Calculated properties

[r2SCAN] Ag4CaGe3ScSr (I212121): formation energy = -0.34 eV/atom
[r²SCAN+SOC] ZrMoSi (Pnma) (remark: doubtful: it includes the strain energy of another functional's geometry): formation energy = -0.77 eV/atom
[HSE06+D3(BJ)] Au2F8Sn (P-1) (remark: doubtful: it includes the strain energy of another functional's geometry): formation energy = -1.54 eV/atom
[r²SCAN+D3(BJ)] AgO7S2Ta (Cmcm): formation energy = -1.69 eV/atom
[PBEsol] Ca4RhAu3 (R-3m): formation energy = -0.62 eV/atom
[HSE06] NaAuSe2 (P21/c): formation energy = -0.56 eV/atom
[MACE-MPA-0 (machine-learned potential)] Fe4Hf5Mn (P4/mmm): formation energy = -0.30 eV/atom
[r2SCAN] CsKNaI3 (C2/m): formation energy = -1.74 eV/atom
[SCAN+rVV10] IrRu5 (P-62m) (remark: doubtful: it includes the strain energy of another functional's geometry): formation energy = -0.05 eV/atom
[r2SCAN] Rb2Tl3AgO2S (Pmm2): formation energy = -0.62 eV/atom
[r²SCAN+SOC] CGaHf2 (P63/mmc) (remark: doubtful: it includes the strain energy of another functional's geometry): formation energy = -0.87 eV/atom
[HSE06] CdZn3Se3Te (Imm2): formation energy = -0.75 eV/atom
[HSE06] AgAu2Ga2Sc (P-3m1) (remark: doubtful: it includes the strain energy of another functional's geometry): formation energy = -0.47 eV/atom
[HSE06] B1 scandium monoselenide (remark: doubtful: it includes the strain energy of another functional's geometry): formation energy = -1.74 eV/atom
[r²SCAN+rVV10] NiIn2 (Fddd): formation energy = -0.17 eV/atom
[r²SCAN-L] BaSr4Zn (P4/mmm) (remark: doubtful: it includes the strain energy of another functional's geometry): formation energy = -0.04 eV/atom
[LDA] O8Ta2Zn3 (C2/c) (remark: doubtful: it includes the strain energy of another functional's geometry): formation energy = -2.66 eV/atom
[MS-B86bl] Co2PdTi2 (P4/mbm) (remark: doubtful: it includes the strain energy of another functional's geometry): formation energy = -0.42 eV/atom
[MACE-MPA-0 (machine-learned potential)] RhYZn (P-62m): formation energy = -0.71 eV/atom
[PET-OMAD-S (machine-learned potential)] ordered Cd0.2Hg0.4Zn0.4Te (I-4m2): formation energy = -0.28 eV/atom
[SOGGA] GeIr2LaSi (I212121) (remark: doubtful: it includes the strain energy of another functional's geometry): formation energy = -0.94 eV/atom
[r2SCAN] ordered ScAs0.5Sb0.5 (R-3m): formation energy = -1.35 eV/atom
[PBEsol] Rh3Ru (I4/mmm): formation energy = 0.03 eV/atom
[r2SCAN] HfMg3N6Zr2 (C2/m): formation energy = -1.69 eV/atom